Calculations on Au3Ag6Sn2Bi (P3m1) (on the lattice of Ni3Ag6Sn2Bi) with hybrid DFT (HSE06) yield a density of states within about 0.4 eV of the Fermi level of 0.240 states/eV per atom.